BaP<sub>4</sub>Pd<sub>2</sub> in I4/mmm
functional: r²SCAN
reflectance (λ = 450 nm): 27 %
reflectance (λ = 550 nm): 37 %
reflectance (λ = 633 nm): 39 %
reflectance (λ = 650 nm): 40 %

ZrGeTe4 in Cmc21
functional: r2SCAN+rVV10
unsigned quadrupole coupling constant (QCC) of Ge: 55.2 MHz
highest nuclear quadrupole resonance frequency of germanium: 9.17 MHz

T′-phase neodymium copper oxide
functional: HSE
remark: 4f levels left out
theoretical minimum direct band gap: 2.79 eV

KPuF6 in P-31c
functional: r2SCAN+U
on-site magnetic moment m_Pu: 2.68 μ_B